According to r2SCAN+rVV10, BiCl3 (space group Cmcm) has an effective hole mass mh* along the direction of largest mass of 2.59 m₀, a vertical energy spacing from the valence band edge to the next band below of 0.06 eV, a minimum CB to CB+1 separation ΔE_min around the CBM of 0.92 eV and a minimum VB1–VB2 splitting over states near the VBM of 0.00 eV.